First-principles data

compound  symmetry  functional  heat of formation [eV per atom]  measured
MgSr2BaSi2O8  P-3m1  r²SCAN  -3.27  -
CuS  F-43m  r²SCAN+rVV10  -0.28  CuS (P63/mmc): formation enthalpy = -53.1 kJ/mol (298 K)
defect chalcopyrite In2HgSe4  -  r²SCAN+rVV10  -0.58  -
KBr  Pm-3m  r²SCAN  -1.94  KBr (Fm-3m): formation enthalpy = -95 kcal/mol
cubic CsSrCl3  Pm-3m  r²SCAN+rVV10  -2.68  -
ordered Sr0.8Ca0.2Cl2  Immm  r²SCAN  -2.82  -
PbMgGa2N4  I-42m  r²SCANh  -0.29  -
VTiGeC  P63mc  r²SCAN  -0.71  -